Computed values

TlNO2 (P3121) | r2SCAN+rVV10 (remark: doubtful: it includes the strain energy of another functional's geometry) | formation energy: -0.5 eV/atom [expt.: TlNO2 (cubic, Pm-3m): formation enthalpy -142 kJ/mol (298 K)]
Sc4BBrCl4 (C2/m) | DFT (r2SCAN) | formation energy: -1.9 eV/atom
ZrWCoSi$_{2}$ (I$\bar{4}$m2, no. 119) | hybrid DFT (HSE06) (remark: doubtful: it includes the strain energy of another functional's geometry) | formation energy: -0.4 eV/atom
KRbNbBr$_{2}$I$_{4}$ (C2, no. 5) | DFT (r2SCAN) | formation energy: -1.4 eV/atom
LaCrCl$_{6}$ (Fm$\bar{3}$m, no. 225) | optPBE-vdW | formation energy: -1.8 eV/atom
TiVMo$_{2}$N$_{4}$ (P3m1, no. 156) | MACE-MPA-0 (machine-learned potential) | formation energy: -0.8 eV/atom
InRhBr$_{6}$ (C2, no. 5), sheet, number of layers: 1 | r2SCAN+rVV10 (remark: doubtful: it includes the strain energy of another functional's geometry) | formation energy: -1.0 eV/atom
Au$_{2}$Sb (P6$_{3}$/mmc, no. 194) | hybrid DFT (HSE06) (remark: doubtful: it includes the strain energy of another functional's geometry) | formation energy: 0.1 eV/atom
Sc$_{3}$IrO (R$\bar{3}$c, no. 167) | r2SCAN+D3(BJ)-ATM (remark: doubtful: it includes the strain energy of another functional's geometry) | formation energy: -1.8 eV/atom
Mg3ZnS3Te (Pm) | PET-MAD-S 1.6 (machine-learned potential) | formation energy: -1.4 eV/atom
Pb$_{2}$OF$_{2}$ (P4$_{2}$/nmc, no. 137) | SevenNet-0 (machine-learned potential) | formation energy: -1.9 eV/atom
Sr$_{4}$Al$_{2}$Ge$_{2}$BiAs (Pm, no. 6) | LAK (remark: doubtful: it includes the strain energy of another functional's geometry) | formation energy: -0.6 eV/atom